Simulation summary

crystal & space group & case & functional & distance between the Al-O neighbours that the load stretches most (at 0% tensile strain) [Å] & distance between the Al-O neighbours that the load stretches most (at 1% tensile strain) [Å] & distance between the Al-O neighbours that the load stretches most (at 2.5% tensile strain) [Å] & distance between the Al-O neighbours that the load stretches most (at 5% tensile strain) [Å] & distance between the Al-O neighbours that the load stretches most (at 7.5% tensile strain) [Å] & distance between the Al-O neighbours that the load stretches most (at 10% tensile strain) [Å] \\
\hline
Al2O3 & R-3c & corundum-type structure, in tension along [0001], other stresses relaxed & r2SCAN meta-GGA & 1.967 & 1.972 & 1.980 & 1.994 & 2.012 & 2.033 \\